Computed values

- CuAgCaSi2 [I-4m2]: SCAN+rVV10 density of electronic states g(E) within roughly 0.2 eV on either side of the Fermi level 0.272 states/eV per atom
- Al6Cu3Ru [P3m1], silicon atom occupying an aluminum lattice site (SiAl) (site 3 of 6), 1 out of 24: DFT-r2SCAN lattice parameter a 4.119 Å, cell length c 10.04 Å, avg. dopant–NN distance (11 neighbors) 2.685 Å, ΔV_atom/V_atom -0.640 %
- Zn2Y2Ca (101) [P4/mbm], film thickness 11.8 Å: DFT (LDA) vacuum work function 3.17 eV
- ordered Hg0.5Mg0.25Zn0.25Se [I-4]: DFT-HSE06 reciprocal of the direction-averaged inverse hole effective mass 0.334 m_0, energy of mixing ΔE_mix (reference states: HgZnSe2 and HgMgSe2, both in space group I-42d) 1.747 meV atom⁻¹
- magnesium molybdate (MgMoO4) [C2/c]: r2SCAN+D3(BJ)-ATM electron effective mass 2.72 m_0
- ZrW2MoS8 [Cm]: r2SCAN+SOC density of electronic states g(E) within roughly 0.4 eV on either side of the Fermi level 0.261 states/eV per atom
- CoZrHfSi2 (100) [I-4m2], film thickness 7.6 Å: MS0 (remark: doubtful) net magnetic moment μ 0.05 Bohr magnetons per atom
- GaFe2Y2 [P2/m]: PET-OMat-S (machine-learned potential) mean atomic volume 19.6 Å³ per atom
- Li2MgTiO4 [I-4m2], (100) surface, 10.1 Å film: r2SCAN+D3(BJ)-ATM E_surf 1.05 J/m²
- CoTeI [Pmmn], two-dimensional crystal, number of layers: 2: DFT-r2SCAN density of electronic states g(E) within roughly 0.2 eV on either side of the Fermi level 0.324 states/eV per atom
- Al3Ga3P4As2 [Cm], neutral gallium vacancy (VGa) (site 3 of 3), 36-site supercell, all Δμ = 0 relative to the elemental phases: TM (remark: doubtful: it includes the strain energy of another functional's geometry) E_f 3.92 eV
- RuMo4Ti3N8 [Cm], neutral oxygen at an interstitial site (O_{i}), calculated in a cell of 32 atoms: HISS density of electronic states g(E) within roughly 0.4 eV on either side of the Fermi level 0.190 states/eV per atom
- Ni2CoFe2Mn (110) [P4/mmm], film thickness 5.2 Å: SOGGA vacuum work function 4.68 eV
- orthorhombic perovskite calcium ruthenium trioxide (001), film thickness 7.9 Å: DFT-PBEsol (remark: doubtful: the result may have an error that comes from the set-up or the analysis) largest on-site spin moment 1.026 Bohr magnetons
- CoFeBaP2 [I-4m2], neutral cobalt vacancy (VCo), calculated in a cell of 25 atoms: HSE12 density of electronic states g(E) within roughly 0.4 eV on either side of the Fermi level 0.212 states/eV per atom
- GaMg2PN4 [Pmn2_1]: DFT-r2SCAN mean atomic volume 11.0 Å³ per atom
- NbTa2N3 [P6_3/mmc], antimony atom occupying a tantalum lattice site (SbTa), 1 out of 16: mBEEF density of electronic states g(E) within roughly 0.4 eV on either side of the Fermi level 0.275 states/eV per atom
- SnGaIr2Ba [P4/nmm]: vdW-DF2 density of electronic states g(E) within roughly 0.4 eV on either side of the Fermi level 0.470 states/eV per atom
- PdSrP [I4_1md], boron atom occupying a phosphorus lattice site (BP), 1 out of 10: DFT-r2SCAN lattice parameter a 4.264 Å, cell length c 14.19 Å, avg. dopant–NN distance (3 neighbors) 2.081 Å, ΔV_atom/V_atom -0.801 %
- W3TaB4 [Cm]: MACE-MPA-0 (machine-learned potential) ΔH_f -0.50 eV per atom
- BiScO3 (100) [Pnma], film thickness 11.7 Å: SOGGA computed E_g (direct) 2.553 eV
- Rh3ScY2, (010) thin film, film thickness ~14 Å, {110}-oriented with respect to the parent cubic axes, Co in place of the outermost Rh: DFT-HSE06 (remark: doubtful) density of electronic states g(E) within roughly 0.2 eV on either side of the Fermi level 0.531 states/eV per atom
- silicon carbide (SiC) [Amm2], neutral silicon-on-carbon antisite defect (SiC) (next to 2 C), 48-atom supercell, C-rich conditions: DFT-r2SCAN E_f -0.47 eV
- Pt9MnLa2 [P4/mmm], neutral platinum vacancy (VPt) (site 2 of 4), 24-site supercell, all Δμ = 0 relative to the elemental phases: WC (remark: doubtful: it includes the strain energy of another functional's geometry) E_f 0.95 eV